Simulation summary

With r2SCAN, we obtain for an O atom (neighbours Zn at 2.01 Å (which has 4 O), Zn at 2.01 Å (4 O), In at 2.15 Å (6 O), In at 2.24 Å (6 O); 2.38 Å from the defect) at an O vacancy (charge +2; the missing O was bonded to 2 In and 1 Zn; nearest metals In at 2.0 Å, In at 2.1 Å, Zn at 2.3 Å, Ga at 3.1 Å and Zn at 3.2 Å) in amorphous InGaZnO4 of low density (5.24 g/cm³) (remark: not checked against measurements; a learned potential made the glass; includes a lasting rearrangement of the glass; without the cell's charged background, about 0.2 eV higher per unit of positive charge; with the core hole its sign may differ) an initial-state oxygen 1s core-electron binding energy minus its mean value in the film without defects of 0.63 eV and an O 1s binding energy shift in the initial-state approximation, relative to the same atom without the defect of 0.93 eV.